Computed values

* scheelite-type LiBiF4(101) surface, top layer F, then Li: r2SCAN meta-GGA empty surface states below conduction bottom 0.44 eV, tensile surface stress averaged over directions -0.2 N/m
* Hg4ZnTe5 in R3m, Hg and Zn on each other's sites, charge: 0: r²SCAN+rVV10 energy to exchange two nearby atoms -0.21 eV
* NaAg2(110) surface in Fd-3m, top layer a half layer of Ag, then NaAg: r2SCAN meta-GGA work function 3.51 eV
* NdBi2O4Br in P4/mmm, F_O: HSE06 hybrid DFT (remark: 4f levels left out) transition level above valence band (+1/0) 2.14 eV, transition level below conduction band (+1/0) 0.00 eV
* Ni4TiGeO8(111) surface in F-43m, top layer a half layer of Ni, then 4 O and Ti, from the bulk band edges: r²SCAN+U ionization energy 5.02 eV
* CaGa2S4 in Fddd, Ga on S's site, site 32h at 0.0 0.34 0.5: r²SCAN with HSE06 band edges (remark: further charges may be stable) transition level above valence band (+3/+2) 1.22 eV, transition level below conduction band (+3/+2) 2.73 eV, transition level above valence band (+2/+1) 1.27 eV, transition level below conduction band (+2/+1) 2.68 eV, transition level above valence band (+1/-1) 2.55 eV, transition level below conduction band (+1/-1) 1.40 eV
* CaTa2O(P4O13)(P2O7) in C2/m, F_O, atomic position 4i: 0.28, 0, 0.46: r²SCAN with HSE06 band edges (remark: further charges may be stable; Its formation energy is below zero at every Fermi level, so either the crystal takes up this defect in bulk, or a competing phase that would limit it isn't listed) transition level above valence band (+1/0) 3.80 eV, transition level below conduction band (+1/0) 1.01 eV
* Ir4PtAl5 in P4/mmm, (001) surface, ending in half a plane of Pt over Al: r2SCAN meta-GGA work function 5.16 eV